| formula | space group | system | method | remark | result |
|---|---|---|---|---|---|
| HgGaS2 | I4/mcm | on the lattice of InGaS2 | PET-OMAD-S (machine-learned potential) | - | lowest zone-center optical phonon frequency (negative if imaginary) -126.3 cm^-1 |
| Sr9Te2Se | C2/m | - | DFT (r2SCAN) | - | volumetric mass density 3.233 g cm⁻³; mean NN distance 3.491 angstrom; a-axis lattice constant 7.722 angstrom; length of lattice vector b 13.36 angstrom; unit-cell parameter c 11.46 angstrom; conventional unit-cell parameter β 102.8 deg |
| WCu5 | R32 | - | DFT (r2SCAN) | - | cell volume per atom 12.4 Å³ per atom |
| Pb3Ge2Se2Te3 | R3m | - | DFT (PBEsol) | doubtful | m_h* (harmonic average over directions) 0.095 m_0 |
| ordered PtS0.5Se0.5 | P-4m2 | -2% uniaxial strain along [110] | SG4 | - | cell volume per atom 19.6 Å³ per atom |
| CaMgYZn | P4mm | - | DFT (LDA) | - | heat of formation -0.20 eV/atom |
| ordered Si0.5Ge0.125Sn0.375 | R3m | -2% biaxial strain in the (0001) plane | PET-OMAD-S (machine-learned potential) | - | total energy per atom referenced to zero strain 6.631 meV/atom; average in-plane stress (tensile positive) -2.159 GPa |
| Sn3Si5GeC3 | Cm | -3% biaxial strain in the (001) plane | DFT (PBEsol) | - | lowest zone-center optical phonon frequency (negative if imaginary) 92.20 cm^-1 |